Computed values

Compound & Space group & Case & Theory & Remark & Work function [eV] \\
\hline
MgFe$_6$Ge$_4$ & - & slab cut parallel to the (0001) plane, ca. 13 Å thick, in the ordered crystal's own setting, outermost Ge sites occupied by Pb & vdW-DF-C09 & - & 4.1 \\
(110) tetragonal TaW$_2$Mo$_4$ surface & I4mm & 8.9 Å slab & PBEsol & - & 4.7 \\
(010) monoclinic U$_2$SbAsSe$_2$ surface & P2$_1$/m & 8.0 Å slab & LDA & - & 4.3 \\
rhombohedral Ni3Se2 & R32 & (10-10) surface, 6.9 Å film & r2SCAN+rVV10 & - & 5.1 \\
(010) orthorhombic Fe$_5$As surface & Cmmm & 17.8 Å slab & LDA & - & 5.0 \\
(001) orthorhombic Zr$_2$Zn$_3$ surface & Cmcm & 4.2 Å slab & LDA & - & 3.3 \\
(11-20) trigonal ordered NaTaSe$_{0.5}$S$_{1.5}$ surface & P3m1 & 5.1 Å slab & HSE06 & doubtful & 3.5 \\
(100) tetragonal LaScRhSi$_2$ surface & I-4m2 & 6.2 Å slab & LDA & - & 3.8 \\
(100) orthorhombic InGa$_2$N$_2$As surface & Imm2 & 5.2 Å slab & PBEsol & - & 4.5 \\
(110) cubic NbW$_2$Mo surface & F-43m & 6.7 Å slab & TASK & - & 4.4 \\
Fe3As & P63/mmc & (0001) surface, 4.2 Å film & r2SCAN & - & 4.5 \\
Bi$_2$Sb$_4$SeTe$_8$ & - & neutral selenium-on-antimony antisite defect (SeSb) (site 3 of 4) in a sheet, supercell of 30 atoms & r2SCAN & doubtful & 5.1 \\